Simulation summary

isolated TiO2(101) slab of 6 cation layers cleaved from bulk anatase (I41/amd), (2×1) surface supercell, unpassivated, 1 Ca_Ti + 1 V_O per 39 Å², dopants in the top cation layer / r2SCAN on r2SCAN+rVV10 geometries (remark: not checked against measurements) / solution energy (taking up rock-salt CaO and giving off rutile TiO2) 0.320 eV per Ca / vacuum-level step change ΔΔE_vac (doped minus undoped, dopant side minus opposite side) -1.50 eV
free-standing wurtzite (P6_3mc) ZnO(10-10) slab with 6 cation layers, 1 Ca_Zn in a bare 2×1 cell of 34 Å², dopants in the first subsurface cation layer / r2SCAN+rVV10 (remark: not checked against measurements) / solution energy (taking up rock-salt CaO and giving off wurtzite ZnO) 0.593 eV per Ca / vacuum-level step change ΔΔE_vac (doped minus undoped, dopant side minus opposite side) 0.22 eV